Computed values

formula, space group, functional, V/N [Å³ per atom]
Ti3VC4, Pm-3m, r²SCAN, 9.8
Be3Al4As4Te3, P63, HSE06, 22.7
Ge2WN4, P63/mmc, r2SCAN+rVV10, 11.2
CdS2, Pnnm, r2SCAN+rVV10, 21.5
SrLaAlTiO6, P4mm, r²SCAN, 11.4
Mn3Fe3As2S, P-62m, r²SCAN, 14.0
TiNi3Al2, P-3m1, r²SCAN, 12.2
Ba2NiScSbO3, P4/nmm, r2SCAN+rVV10, 18.5
Pd4Ag5, I4/mmm, r²SCAN, 16.1
Na2SeS4, P21212, rev-vdW-DF2, 24.8
PdIn, P213, r²SCAN, 17.9
Mg13RuRh6Cu21In, R3, r²SCAN, 14.5
W7Sb8S14, P3, r2SCAN+D4, 24.8
Zr3Ti3Pd16Al7, P4/mmm, r²SCAN, 15.7
Sr16AcBi8Sc7O48, P-1, HSE06, 14.0
KClF, I4/mmm, r²SCAN, 21.8